| compound | space group | case | functional | third-order force as a percentage of the second-order force for classical thermal displacements | percent 4-phonon contribution to τ⁻¹ of heat-carrying phonons | percent of lattice heat conduction due to interband phonon tunneling |
|---|---|---|---|---|---|---|
| Ba3(VO)2(PO4)4 | P-1 | at 300 K | DFT-r2SCAN | 14 | 17 | 33 |
| grossite (CaAl$_{4}$O$_{7}$) | - | at 300 K | DFT-r2SCAN | 14 | 7 | 7 |
| Ge$_{2}$O$_{3}$ | #148 | at 600 K | r2SCAN+rVV10 | 19 | 6 | 4 |